formula & case & method & remark & result \\
\hline
Te-doped GaAs (F-43m, 6.25% of As sites substituted, 1.4×10²¹ cm⁻³) & periodic array of neutral dopants, at the undoped r2SCAN lattice, no spin-orbit coupling & r2SCAN meta-GGA & the same calculation in HSE06 missed its lab check & rise of the absorption edge (undoped host with as many electrons in rigid bands) 0.962 eV; optical effective mass (undoped host with as many electrons in rigid bands) 0.234 m_e; unscreened plasma energy (undoped host with as many electrons in rigid bands) 2.84 eV \\
Cd-doped GaAs (F-43m, 6.25% of Ga sites substituted, 1.4×10²¹ cm⁻³) & periodic array of neutral dopants, at the undoped r2SCAN lattice, no spin-orbit coupling & LAK on r2SCAN geometries & the same calculation in HSE06 missed its lab check & rise of the absorption edge 0.514 eV; optical effective mass of the holes 0.474 m_e; unscreened plasma energy 2.00 eV \\